At the r²SCAN+rVV10 level, the (100) surface of BaAu3In3 [Pmmn] shows a WF of 3.84 eV.
According to r2SCAN, bismuth ruthenium oxide (BiRuO$_4$) [P-1, #2] has a crystal density of 8.20 g/cm³ and a crystal binding energy relative to isolated atoms of 4.52 eV atom⁻¹.
At the r²SCAN+rVV10 level, Ag3BiTe4 [P-1] shows a net magnetization of 0.00 μB/atom.
At the HSE06 level, copper mercury indium sulfide (CuHg$_2$InS$_4$) [Pmn2$_1$, #31] shows a computed minimum direct band gap of 0.72 eV and a computed band gap with SOC of 0.72 eV.